## CSi7 (space group Pmm2)
rSCAN results
mean atomic volume: 17.2 A^3/atom

## Y2GaGe (space group Amm2, no. 38)
DFT (PBEsol) results
min. optical phonon freq. at Γ (imag. as negative): 98.70 cm^-1
e-ph coupling constant: 0.316
electronic mean free path at T = 300 K: 5.348 nm

## Ti2Te (space group P63/mmc, no. 194)
r2SCAN meta-GGA results
remark: without LO-TO splitting
ω_max(Γ): 321 cm^-1

## Ba2AgN (space group R3m, no. 160)
r2SCAN meta-GGA results
theoretical bandgap: 0.71 eV

## MgCd3Te4 (space group Pmm2), +3.6% shear strain between [001] and [010]
r2SCAN meta-GGA results
remark: without LO-TO splitting
ω_max(Γ): 252 cm^-1

## GeSn (space group Pmma, no. 51), constrained to the SiSn lattice
MS0 results
DOS within ~0.2 eV of EF: 0.057 states/eV per atom

## CoFI (space group P21/m, no. 11)
DFT-LDA results
DOS within ~0.2 eV of EF: 1.192 states/eV per atom
near-EF spin polarization: -84.71 %
highest spin moment of any atom: 2.413 μ_B

## Ti4TaAg3 (space group P4/mmm, no. 123)
DFT (PBEsol) results
mean atomic volume: 16.6 A^3/atom

## ScAuTe2 (space group R-3m)
HSE06 hybrid DFT results
mean atomic volume: 32.9 A^3/atom

## Cd2ZnS2Te (space group P3m1, no. 156)
PET-OMAD-S (machine-learned potential) results
formation energy: -0.50 eV/atom

## PbSiTe3 (space group P-31m, no. 162)
DFT-LDA results
mean atomic volume: 30.3 A^3/atom

## NiRhCo8 (space group P4/m, no. 83)
HSE06 hybrid DFT results
remark: doubtful: the cells may be in different spin or electronic states, so their differences needn't come from the stated change
net magnetization: 1.79 μB per atom

## LaInO3 (space group P63/mmc, no. 194), -3% [11-20] uniaxial strain, lateral dimensions fixed
r2SCAN meta-GGA results
mean nearest-neighbour distance: 2.154 Å
minimum distance from La to its nearest neighbors: 2.401 Å
longest La–neighbour distance in the first coordination sphere: 2.419 Å

## CsNbO3 (space group R3m, no. 160)
LDA (VWN) results
remark: doubtful
harmonic average of the effective mass of holes over crystal directions: 2.391 mₑ

## BiSc3S2Te4 (space group R3m, no. 160)
HISS results
theoretical smallest direct gap: 1.923 eV

## TiSn3Se8 (space group P2/m, no. 10), +1.2% axial strain in the [100] direction
rVV10 results
DOS within ~0.4 eV of EF: 0.362 states/eV per atom
strain energy Es: 0.876 meV per atom
σ (uniaxial, tension positive): 0.918 GPa